DFT results

## the gas-phase dissociative ionization e⁻ + Ir(NH2)2 → Ir(NH2) + NH2⁺ + 2 e⁻
PBE0-D3(BJ)//ωB97X-D3(BJ) results
remark: not checked against measurements
thermochemical threshold at 0 K: 14.73 eV

## gas-phase dissociative ionization e⁻ + IrMe(CO) → Ir(CO) + CH3⁺ + 2 e⁻
ωB97M-V//ωB97X-D3(BJ) results
remark: not checked against measurements
thermochemical threshold at 0 K: 11.98 eV

## the gas-phase dissociative electron attachment e⁻ + MoF4(OH) → MoF3(OH) + F⁻
CCSD(T)//ωB97X-D3(BJ) results
remark: not checked against measurements; some of this molecule's thresholds have a large triples correction
thermochemical threshold at 0 K: 0.99 eV

## the gas-phase ion-pair formation e⁻ + CF3OCF=CF2 → CF3OCFCF⁺ + F⁻ + e⁻, parent molecule: perfluoro(methyl vinyl ether)
CCSD(T)//ωB97X-D3(BJ) results
remark: not checked against measurements; a ground state's spin is unsure
thermochemical threshold at 0 K: 11.74 eV